{"formula": "F at the Σ3 (112)[1-10] coherent twin boundary in bcc W", "case": "substituting for W, 2.71 solute atoms per nm²", "xc": "DFT (r2SCAN)", "nearest-neighbour F–W spacing (minimum) [Å]": 2.11, "Q_Bader of solute F [e]": -0.79, "expansion normal to the boundary relative to the clean boundary [Å]": -0.06}